DFT-PBEsol run on rhombohedral Mo₃Se₄ (R3̄), Se-site I (3-fold site), 1 in 16 finished: ΔE_sub = -0.07 eV
DFT-PBEsol run on rhombohedral BaFe₂B₂O₇ (R32), O-site S (2-fold site), 1 in 28 (remark: not the ground state) finished: ΔE_sub = 1.88 eV